Task: estimate the r2SCAN result for anti-CdI2-type Ti2O [P-3m1].
Answer: bulk resistivity at room temperature 19.5 micro-ohm cm

Q: What does PBEsol give for ThSe [Fm-3m]?
A: The bulk resistivity at room temperature is 12.5 micro-ohm cm.

Task: estimate the r2SCAN result for Al2Cu2La [I4/mmm].
Answer: bulk resistivity at room temperature 19.4 micro-ohm cm

Task: estimate the r2SCAN result for ScCuSn [P63mc].
Answer: bulk resistivity at room temperature 21.2 micro-ohm cm

Task: estimate the r2SCAN result for SnAlK [P4/nmm].
Answer: bulk resistivity at room temperature 59.8 micro-ohm cm

Task: estimate the r2SCAN result for IrBaAs [P213].
Answer: bulk resistivity at room temperature 53.4 micro-ohm cm

Task: estimate the r2SCAN result for Nb3B4 [Immm].
Answer: bulk resistivity at room temperature 9.9 micro-ohm cm
Measurements on it find a resistivity of 33.5 μΩ cm (300 K).

Q: What does PBEsol give for AuCu3-type Pd3La?
A: The bulk resistivity at room temperature is 7.4 micro-ohm cm.

Task: estimate the r2SCAN result for AlPd2Y [P63/mmc].
Answer: bulk resistivity at room temperature 16.6 micro-ohm cm

Q: What does r2SCAN give for IrPtBa2N2 [Pmmm]?
A: The bulk resistivity at room temperature is 5.2 micro-ohm cm.

Task: estimate the PBEsol result for Li4Mg2GaAl [P-4m2].
Answer: bulk resistivity at room temperature 9.2 micro-ohm cm

Q: What does PBEsol give for ScCoGa5 [P4/mmm]?
A: The bulk resistivity at room temperature is 13.9 micro-ohm cm.

Q: What does r2SCAN give for SnPd2Li [Fm-3m]?
A: The bulk resistivity at room temperature is 9.3 micro-ohm cm.

Q: What does r2SCAN give for La2CaSi2Te2 [P-3m1]?
A: The bulk resistivity at room temperature is 53.7 micro-ohm cm.

Task: estimate the PBEsol result for PdBaSb [P-6m2].
Answer: bulk resistivity at room temperature 34.7 micro-ohm cm

Q: What does PBEsol give for LaPtCd2 [Cmcm]?
A: The bulk resistivity at room temperature is 28.3 micro-ohm cm.